Computed values

AlOs (Pm-3m), B_i diffusion, at the highest saddle for diffusion in three dimensions, B next to 4 Os and 1 Al by DFT-r2SCAN → partial charge on boron from Bader analysis -0.35 e, B Bader volume 7.8 Å3
pair of neutral B and Lu atoms in vacuum, lowest electronic state found, relative to the separate atoms by scalar-relativistic LDA (remark: not checked against measurements) → pair interaction energy at an interatomic distance of 1 Å 36.53 eV, pair interaction energy at an interatomic distance of 1.1 Å 21.52 eV, pair interaction energy at an interatomic distance of 1.2 Å 12.72 eV, pair interaction energy at an interatomic distance of 1.3 Å 7.462 eV, pair interaction energy at an interatomic distance of 1.4 Å 4.163 eV, pair interaction energy at an interatomic distance of 1.5 Å 2.012 eV
one Cu atom on free-standing graphene with a four-atom hole (one C and its three neighbours) by r2SCAN+rVV10 (remark: not checked against measurements; the atom falls into the opening, which then holds it; leaving the opening costs more) → through-plane migration barrier across the sheet from the landing site 0.00 eV
pair of neutral V and Hg atoms in vacuum, lowest electronic state found, spin-unrestricted by scalar-relativistic Hartree-Fock (remark: unlike r2SCAN's) → N↑ − N↓ at 0.9 Å separation 5, N↑ − N↓ at 1 Å separation 5, N↑ − N↓ at 1.1 Å separation 5